According to HSE06 on r2SCAN geometries, a Ga atom (bonded to 4 O; 3.75 Å from the defect) at interstitial H (charge +1; as a hydroxyl; nearest metals Ga at 2.4 Å, In at 2.7 Å, Ga at 2.8 Å, Zn at 2.9 Å and Ga at 2.9 Å) in amorphous InGaZnO₄ with a low mass density of 5.53 g cm⁻³ (remark: such values missed their lab check; a learned potential made the glass) has a quadrupole interaction constant C_Q of the ⁷¹Ga nucleus of -11.2 MHz.